Calculations on gaseous GaOF (name: fluorooxogallium) with G0W0@ωB97X-D3(BJ)//ωB97X-D3(BJ) yield a binding energy of occupied level 1 counted down from the HOMO, degenerate levels counted once of 10.9 eV.
With G0W0@ωB97X-D3(BJ)//ωB97X-D3(BJ), we obtain for gaseous ZrCl4(NH3) (name: amminetetrachlorozirconium) (remark: not checked against measurements) a binding energy of occupied level 1 counted down from the HOMO, degenerate levels counted once of 11.3 eV, a binding energy of occupied level 2 counted down from the HOMO, degenerate levels counted once of 11.6 eV, a binding energy of occupied level 3 counted down from the HOMO, degenerate levels counted once of 11.7 eV, a binding energy of occupied level 4 counted down from the HOMO, degenerate levels counted once of 12.2 eV, a binding energy of occupied level 5 counted down from the HOMO, degenerate levels counted once of 12.5 eV and a binding energy of occupied level 6 counted down from the HOMO, degenerate levels counted once of 12.6 eV.
With G0W0@ωB97X-D3(BJ)//ωB97X-D3(BJ), we obtain for gaseous C2F4 (name: tetrafluoroethylene) a binding energy of occupied level 1 counted down from the HOMO, degenerate levels counted once of 10.5 eV, a binding energy of occupied level 2 counted down from the HOMO, degenerate levels counted once of 16.1 eV, a binding energy of occupied level 3 counted down from the HOMO, degenerate levels counted once of 16.6 eV, a binding energy of occupied level 4 counted down from the HOMO, degenerate levels counted once of 16.9 eV, a binding energy of occupied level 5 counted down from the HOMO, degenerate levels counted once of 17.6 eV and a binding energy of occupied level 6 counted down from the HOMO, degenerate levels counted once of 18.3 eV.
Calculations on gaseous ZnH(OSiMe3) (name: hydrido(trimethylsiloxo)zinc) with G0W0@ωB97X-D3(BJ)//ωB97X-D3(BJ) yield a binding energy of occupied level 1 counted down from the HOMO, degenerate levels counted once of 10.1 eV.